RhSi (Pnma), randomly placed interstitial C atoms, 6.0 per 100 lattice sites, atoms at rest, averaged over directions | PBEsol + Kubo-Greenwood (remark: not checked against measurements; the host has few or slow carriers, so it may be off severalfold; the interstitials may not be on their most stable site; a cell changed shape, which a film might not allow) | residual electrical resistivity 224 μΩ-cm | specific residual resistivity of the defects ρ0/c 37 μΩ cm per % of sites
WC (P-6m2), randomly placed Ta atoms on W sites, 11.8 per 100 lattice sites, or 24% of the W sites, atoms at rest, averaged over directions | LDA + Kubo-Greenwood on PBEsol geometries | residual electrical resistivity 26.5 μΩ-cm | specific residual resistivity of the defects ρ0/c 2.3 μΩ cm per % of sites
Ru (P63/mmc), randomly placed Ga atoms on Ru sites, 12.0 per 100 lattice sites, atoms at rest, averaged over directions | r2SCAN + Kubo-Greenwood on PBEsol geometries | residual electrical resistivity 74.1 μΩ-cm | specific residual resistivity of the defects ρ0/c 6.2 μΩ cm per % of sites
Al (No. 225), randomly distributed Ag_Al substitutional defects, concentration of 5.8 per 100 host sites, no thermal vibrations, isotropic average | LDA + Kubo-Greenwood on PBEsol geometries | residual electrical resistivity 5.1 μΩ-cm | specific residual resistivity of the defects ρ0/c 0.88 μΩ cm per % of sites